Simulation summary

## FeTaF6 (space group Fm-3m)
r²SCAN results
remark: doubtful: the result may have an error that comes from the set-up or the analysis; without LO-TO splitting
highest Γ-point phonon frequency: 541 cm-1

## monoclinic Sb<sub>4</sub>O<sub>2</sub>S<sub>2</sub>TeSe (space group #8)
r2SCAN+D3(BJ) results
minimum first-shell coordination distance d<sub>min</sub> of S: 2.428 angstrom
longest S bond length in the first coordination shell: 2.436 angstrom

## trigonal VSiGe (space group #153)
optB88-vdW results
DOS within ~0.4 eV of E<sub>F</sub>: 0.496 states/eV per atom

## Ti4MoWC4 (space group Pm)
optB88-vdW results
average volume per atom: 11.7 Å³/atom

## orthorhombic AgSbTe<sub>2</sub> (silver antimony telluride) (space group #62)
GGA-PBEsol results
ρ<sub>calc</sub>: 6.495 g/cc
⟨d<sub>NN</sub>⟩: 2.760 angstrom
a: 6.923 angstrom
cell parameter along the b axis: 4.367 angstrom
lattice constant c: 16.40 angstrom
average distance from the Te site to the atoms in its nearest-neighbour shell: 2.816 angstrom
experimental value: AgSbTe2 (Fm-3m): density = 7.12 g/cm³ (composition possibly Ag19Sb29Te52)

## monoclinic Cd<sub>6</sub>TeS<sub>5</sub> (space group #8)
HSE06+D3(BJ) results
average volume per atom: 25.1 Å³/atom

## YAlSi (space group P-62m)
optB88-vdW results
remark: doubtful: it includes the strain energy of another functional's geometry
E<sub>form</sub>: -0.58 eV atom⁻¹

## monoclinic ZrHfCa<sub>2</sub>P<sub>4</sub> (space group #10), in the Sr<sub>2</sub>HfZrP<sub>4</sub> lattice
GGA-PBEsol results
DOS within ~0.2 eV of E<sub>F</sub>: 0.148 states/eV per atom

## tetragonal ZnCu<sub>2</sub>Sc<sub>3</sub> (space group #123)
LAK results
remark: doubtful: it includes the strain energy of another functional's geometry
E<sub>form</sub>: -0.28 eV atom⁻¹

## orthorhombic Pd<sub>2</sub>W (space group #71)
PET-OMAD-S (machine-learned potential) results
remark: without LO-TO splitting
highest Γ-point phonon frequency: 221 cm-1

## orthorhombic RhW (space group #51)
WC results
E<sub>form</sub>: -0.18 eV atom⁻¹

## orthorhombic LiPdZr (space group #42)
PET-OMat-S (machine-learned potential) results
average volume per atom: 17.2 Å³/atom

## infinite-layer CuCaO<sub>2</sub>, biaxially strained by +1.6% in the (110) plane, cell otherwise fixed
MS2 results
DOS within ~0.2 eV of E<sub>F</sub>: 0.175 states/eV per atom
average electron speed at the Fermi level: 6.809 10⁵ m/s
total energy per atom referenced to zero strain: 5.577 meV/atom
⟨σ<sub>∥</sub>⟩ (tension positive): 4.867 GPa

## ScNiSi (space group P-62m), on the lattice of ScNiAl
r²SCAN results
bulk resistivity at room temperature: 31.4 μΩ-cm

## cubic Co<sub>4</sub>NbSc (space group #216)
vdW-DF-cx results
E<sub>form</sub>: -0.27 eV atom⁻¹

## hexagonal Ga<sub>2</sub>Sb (space group #194)
PET-OMAD-S (machine-learned potential) results
average volume per atom: 21.4 Å³/atom

## monoclinic Zn<sub>2</sub>MgHgSeTe<sub>3</sub> (space group #6)
HSE results
E<sub>form</sub>: -0.65 eV atom⁻¹

## tetragonal GaBiO<sub>2</sub>S (space group #99)
MGGAC results
harmonic average of the effective mass of holes over crystal directions: 0.699 mₑ

## rhombohedral SnGeS<sub>3</sub> (space group #148)
r2SCAN+rVV10 results
remark: doubtful: it relaxed to a cell whose proportions differ from the given one's by over 8%
E<sub>form</sub>: -0.33 eV atom⁻¹

## monoclinic MoBa<sub>3</sub>O<sub>6</sub> (space group #12), biaxially strained by +1.5% in the (001) plane, cell otherwise fixed
r²SCAN results
remark: without LO-TO splitting
highest Γ-point phonon frequency: 741 cm-1

## orthorhombic Al<sub>2</sub>Ga<sub>3</sub>Sb<sub>5</sub> (space group #44)
GW (G₀W₀@r2SCAN) results
calculated min. direct gap: 1.474 eV
experimental value: Al0.4Ga0.6Sb (alloy, F-43m): band gap = 1.16 eV (300 K, cast ingot, p-type 8.6e17 to 2.8e18 cm-3, optical)

## rhombohedral Sc<sub>3</sub>C<sub>2</sub> (space group #166)
HSE results
DOS within ~0.2 eV of E<sub>F</sub>: 0.187 states/eV per atom
C11: 227.2 GPa
C12: 63.20 GPa
C13: 14.01 GPa
C33: 100.9 GPa
C44: 0.10 GPa

## Ga5NP4 (space group R3m)
AM05 results
calculated VBM–CBM gap: 0.00 eV

## tetragonal Mn<sub>4</sub>Mg<sub>4</sub>Si<sub>3</sub>Ge (space group #107), uniaxial [110] strain of +0.5%
r²SCAN results
remark: not the ground state; doubtful: the cells may be in different spin or electronic states, so their differences needn't come from the stated change
a: 5.525 angstrom
lattice constant c: 12.90 angstrom
ρ<sub>calc</sub>: 3.997 g/cc
⟨d<sub>NN</sub>⟩: 2.556 angstrom
minimum first-shell coordination distance d<sub>min</sub> of Mg: 2.717 angstrom
longest Mg bond length in the first coordination shell: 2.958 angstrom

## orthorhombic MoTa<sub>2</sub>B<sub>4</sub> (space group #71)
RPA@r2SCAN results
E<sub>form</sub>: -0.63 eV atom⁻¹

## rhombohedral PbSrF<sub>4</sub> (space group #166), in the SrCaF<sub>4</sub> lattice
HSE results
calculated min. direct gap: 6.221 eV

## CdHgMg4S6 (space group P3m1)
HSE results
average volume per atom: 23.7 Å³/atom

## HfGe2 (space group Fddd)
r²SCAN results
remark: without LO-TO splitting
highest Γ-point phonon frequency: 241 cm-1

## GeSb2S4 (space group R-3m)
r²SCAN results
electron band mass: 0.24 mₑ

## orthorhombic Ru<sub>2</sub>MoW<sub>3</sub> (space group #65)
GGA-PBEsol results
remark: without LO-TO splitting
highest Γ-point phonon frequency: 250 cm-1

## tetragonal ZrHf<sub>2</sub>Mg (space group #99)
r²SCAN results
a: 3.129 angstrom
lattice constant c: 9.238 angstrom
ρ<sub>calc</sub>: 8.677 g/cc
⟨d<sub>NN</sub>⟩: 3.109 angstrom

## hexagonal CuRbS (space group #194)
DFT-LDA results
E<sub>form</sub>: -0.79 eV atom⁻¹